Simulation summary

HSEsol predicts that a two-dimensional structure of GeBi2Te4 (biaxially strained in plane by -1%) (remark: doubtful) has an electron affinity of 4.64 eV.

DFT-PBE predicts that cubic Ni3Cd2Si3P6 [I-43m, cubic] has a lattice constant a of 9.789 Å.

DFT-PBE predicts that cubic Sr2MgReO6 [Fm-3m, cubic] has a density of states within about 0.2 eV of the Fermi level of 0.376 states/eV per atom, a spin polarisation near the Fermi level of 75.11 % and a largest spin moment on one atom of 0.727 μB.

PBE0@PBE gives monoclinic K2MgHfO4 [C2/m, monoclinic] (+2% [001] uniaxial strain) a computed band gap of 6.41 eV.

rev-vdW-DF2 gives hexagonal MnTaS4 [P-6m2, hexagonal] (under 0.5 GPa pressure) a density of states within about 0.2 eV of the Fermi level of 0.686 states/eV per atom, a spin polarisation near the Fermi level of 31.77 % and a largest spin moment on one atom of 1.256 μB.

WC gives rhombohedral SrSc2ZrO6 [R32, rhombohedral] (remark: doubtful: it includes the strain energy of another functional's geometry) a formation energy of -3.51 eV/atom.

DFT-r2SCAN predicts that rhombohedral HfSiC2 [R3m, rhombohedral] (remark: doubtful: the cell is unstable against strain in DFT) has an elastic constant C44 of 2.66 GPa and a Poisson's ratio (Hill average) of 0.398.

DFT-PBE predicts that orthorhombic ScSn2TaO6 [Pmm2, orthorhombic] (remark: doubtful) has a hole mass (harmonic mean over directions) of 0.516 m_e.

PBEsol+D3(BJ) predicts that a sheet of InGaSSe (remark: doubtful) has an electron affinity of 4.28 eV.

DFT-PBEsol gives rhombohedral C3Si3N8 [R-3m, rhombohedral] a computed band gap of 0.40 eV.

MACE-MPA-0 (machine-learned potential) gives rhombohedral LaAl2BiO6 [R32, rhombohedral] a lowest optical phonon at the zone centre (negative if imaginary) of -104.5 cm⁻¹.

AM05 gives W3Mo5N8 [P-3m1] a density of states within about 0.4 eV of the Fermi level of 0.390 states/eV per atom.

DFT-r2SCAN predicts that CaZnNI [R3m] has a density of 5.240 g/cm³, a mean distance to the nearest neighbour of 2.512 Å, a lattice constant a of 3.639 Å, a lattice constant c of 20.42 Å and a mean distance from the Ca site to its 3 nearest neighbours of 2.468 Å.

DFT-PBEsol gives hexagonal Li4CuAsF3 [P6/mmm, hexagonal] (under 4.5 GPa pressure) a volume of 11.5 Å³/atom.

PBE+D3(BJ) predicts that orthorhombic HfGe2TiO8 [Pmm2, orthorhombic] has a volume of 11.2 Å³/atom.

PET-MAD-S 1.6 (machine-learned potential) gives monoclinic In2Ga4PAs5 [Pm, monoclinic] a shear modulus (Hill average) of 35.71 GPa, a Young's modulus (Hill average) of 89.73 GPa, a Poisson's ratio (Hill average) of 0.257, a Vickers hardness (empirical estimate) of 5.392 GPa, a longitudinal speed of sound in a polycrystal of 4.566 km/s and a transverse speed of sound in a polycrystal of 2.613 km/s.

DFT-r2SCAN predicts that cubic K [Im-3m, cubic] has a density of states within about 0.2 eV of the Fermi level of 0.691 states/eV per atom, a mean Fermi velocity of 9.133 10⁵ m/s, a shear modulus (Hill average) of 1.34 GPa, a Young's modulus (Hill average) of 3.56 GPa, an elastic constant C11 of 4.18 GPa and an elastic constant C12 of 3.29 GPa. In the lab, K (Im-3m) shows a shear modulus of 1.3 GPa (bcc), a Young's modulus of 3.53 GPa (bcc), a C11 of 3.7 GPa (300 K) and a C12 of 3.1 GPa (cubic, single crystal, 298 K, adiabatic).

Stillinger-Weber (force field) predicts that trigonal Zn6S5Se [P3m1, trigonal] has a volume of 20.3 Å³/atom.

DFT-PBE gives monoclinic IrCoGe2 [P21, monoclinic] (remark: doubtful: it includes the strain energy of another functional's geometry) a formation energy of -0.14 eV/atom.

DFT-PBEsol gives a sheet of GeTaVS6 (+3% uniaxial strain in its plane, at right angles to a shortest lattice vector) an electron affinity of 5.46 eV.

revPBE+D3(BJ) predicts that corundum-type In2O3 [R-3c, rhombohedral] (remark: doubtful: it includes the strain energy of another functional's geometry) has a formation energy of -1.53 eV/atom. As measured, it has a formation enthalpy of -925.92 kJ/mol (α, 298 K).

DFT (LDA) gives orthorhombic Ta2TiMoS8 [Pmm2, orthorhombic] (remark: doubtful: it includes the strain energy of another functional's geometry) a formation energy of -1.17 eV/atom.

MACE-MPA-0 (machine-learned potential) predicts that rhombohedral Pb2OS [R-3m, rhombohedral] has a volume of 22.2 Å³/atom.

DFT-r2SCAN gives YSc5N6 [Pmmm] (-3% biaxial strain in the (001) plane, other dimensions held) a mean distance to the nearest neighbour of 2.218 Å, a shortest distance from N to its first shell of neighbours of 2.204 Å and a longest distance from N to its first shell of neighbours of 2.338 Å.

DFT-PBE gives hexagonal YHf2Zr [P-6m2, hexagonal] (under 1 GPa pressure) a density of states within about 0.2 eV of the Fermi level of 0.900 states/eV per atom and a mean Fermi velocity of 2.706 10⁵ m/s.

DFT (LDA) gives orthorhombic YIn3N4 [Cmmm, orthorhombic] (remark: doubtful: it includes the strain energy of another functional's geometry) a formation energy of -0.55 eV/atom.

MACE-MPA-0 (machine-learned potential) gives monoclinic Zr2TiSnTe8 [P2/m, monoclinic] a lowest optical phonon at the zone centre (negative if imaginary) of 22.42 cm⁻¹.

DFT (LDA) gives tetragonal HfSiO4 [I41md, tetragonal] (remark: doubtful: the result may have an error that comes from the set-up or the analysis) an electron effective mass of 0.71 m_e.

DFT (LDA) gives tetragonal KLaTi2O6 [P4/mmm, tetragonal] ([100]–[001] shear strain: +2.4%) (remark: doubtful) a hole mass (harmonic mean over directions) of 1.296 m_e.

RPBE predicts that hexagonal GaN [P63/mmc, hexagonal] has a lowest optical phonon at the zone centre (negative if imaginary) of -52.59 cm⁻¹.

DFT (LDA) gives tetragonal ZrBrCl [P4/nmm, tetragonal] a formation energy of -1.24 eV/atom.

PBE+D3(BJ) gives orthorhombic NbMo3Se8 [Pmm2, orthorhombic] (+3% [001] uniaxial strain) an energy relative to the unstrained cell of 8.561 meV/atom and a uniaxial stress, positive in tension of 4.645 GPa.